Simulation summary

KTiSSe (space group Pmm2, no. 25)
functional: LDA
density of states within about 0.2 eV of the Fermi energy: 0.787 states/eV per atom
average Fermi velocity: 1.356 10⁵ m/s
spin polarization near E_F: 56.24 %
maximum spin magnetic moment on a single atom: 0.713 μB